Tl2MgTe2 (P-3m1, no. 164) was studied in HSE06 with spin-orbit coupling, where its SOC-induced band gap narrowing (HSE06) equals 0.00 eV.